First-principles data

Calculations on a Ga atom (with a share of the trapped electrons; neighbours O at 1.84, 1.97 and 2.02 Å; nearest metal Zn at 2.58 Å; 1.48 Å from the defect) at an O vacancy with one H 2.3 Å away (charge -1; as H on metal; the missing O was bonded to 1 In and 2 Ga; the metals nearest to the vacant site are Ga at 1.5 Å, Zn at 1.6 Å, Zn at 2.3 Å, Ga at 2.5 Å and Ga at 3.0 Å) in non-crystalline InGaZnO4 with DFT (r2SCAN) (remark: a learned potential made the glass; metals trap two of the electrons, and in HSE06 such forms are almost never as stable as charge +1) yield an increase in s-electron count within the atomic sphere relative to the same atom without the defect of 0.13.